DFT results

Calculations on Ti₂CuBi₃ (space group P-4m2, #115) with DFT (r2SCAN) yield a worst-axis resistivity scaling figure of merit ρ_0 × λ of 56.6 ×10⁻¹⁶ Ω m² and a degree of spin polarization of the current of -10 %.
Calculations on AuGeBi (space group C2, #5) with r2SCAN+rVV10 yield a worst-axis resistivity scaling figure of merit ρ_0 × λ of 291 ×10⁻¹⁶ Ω m².